adsorbed layer of CHC on Si-terminated NbSi2(10-12), cell cross-section 1.53 nm^2 by optB88-vdW//rev-vdW-DF2 (remark: not checked against measurements; the surface itself rearranges; at best metastable in rev-vdW-DF2) -> mean formation energy per adsorbate (12.4 per nm², against CH4(g) and H2(g)) 3.38 eV
an adlayer of dmap on Al-terminated θ-CuAl2(001), 1.46 nm² cell, dmap: 1-dimethylamino-2-propoxide by r2SCAN+rVV10//rev-vdW-DF2 (remark: not checked against measurements) -> mean formation energy per adsorbate (0.7 per nm², against CH4(g), H2O(g), NH3(g) and H2(g)) 2.34 eV, mean formation energy per adsorbate (1.4 per nm², against CH4(g), H2O(g), NH3(g) and H2(g)) 2.46 eV, mean formation energy per adsorbate (2.1 per nm², against CH4(g), H2O(g), NH3(g) and H2(g)) 2.79 eV, mean formation energy per adsorbate (2.7 per nm², against CH4(g), H2O(g), NH3(g) and H2(g)) 2.94 eV, mean formation energy per adsorbate (3.4 per nm², against CH4(g), H2O(g), NH3(g) and H2(g)) 3.26 eV, mean formation energy per adsorbate (4.1 per nm², against CH4(g), H2O(g), NH3(g) and H2(g)) 3.41 eV
BH-covered Ir(211), cell cross-section 1.09 nm^2 by optB88-vdW//rev-vdW-DF2 -> mean formation energy per adsorbate (20.1 per nm², against BH3(g) and H2(g)) -1.54 eV, mean formation energy per adsorbate (21.0 per nm², against BH3(g) and H2(g)) -1.47 eV, mean formation energy per adsorbate (21.9 per nm², against BH3(g) and H2(g)) -1.42 eV, mean formation energy per adsorbate (23.8 per nm², against BH3(g) and H2(g)) -1.29 eV
HCOO-covered Mo(110), cell cross-section 1.12 nm^2 by rev-vdW-DF2 -> mean formation energy per adsorbate (11.6 per nm², against H2O(g), CH4(g) and H2(g)) 1.10 eV
an adlayer of atomic F on Si-terminated TaSi2(10-12), 1.53 nm² cell by RPBE//rev-vdW-DF2 (remark: not checked against measurements; the surface itself rearranges; lies above a mixture of thinner and denser layers in rev-vdW-DF2) -> mean formation energy per adsorbate (7.9 per nm², against F2(g)) -3.61 eV
CHC overlayer on tetragonal MoSi2(110) (mixed Mo/Si termination), cell cross-section 1.25 nm^2 by RPBE//rev-vdW-DF2 (remark: not checked against measurements) -> mean formation energy per adsorbate (0.8 per nm², against CH4(g) and H2(g)) 3.32 eV, mean formation energy per adsorbate (3.2 per nm², against CH4(g) and H2(g)) 3.59 eV
CHC overlayer on CoSi2(110) with both Co and Si exposed, cell cross-section 1.21 nm^2 by rev-vdW-DF2 (remark: not checked against measurements; the surface itself rearranges) -> mean formation energy per adsorbate (13.2 per nm², against CH4(g) and H2(g)) 4.00 eV
adlayer of TiCp on Si-terminated C49-TiSi2(021) (axes a < c < b), cell cross-section 1.36 nm^2 by optB88-vdW//rev-vdW-DF2 (remark: not checked against measurements; at best metastable in rev-vdW-DF2) -> mean formation energy per adsorbate (4.4 per nm², against Ti(s), CH4(g) and H2(g)) 4.00 eV